Simulation summary

Within HSE06 ΔSCF on r2SCAN geometries, the Be_Si–Ti_Si center in 4H-silicon carbide (4H polytype, charge -2, on the Si site with 4 C at 1.89 to 1.90 Å and the Si site with 4 C at 1.88 to 1.89 Å, atom: Be with 4 C at 1.88 to 1.92 Å, part of the defect) (remark: such values missed their lab check, which had only other elements) is found to have a Be 1s core-level binding energy shift relative to substitutional Be on the Si site in charge state -2 of 0.16 eV.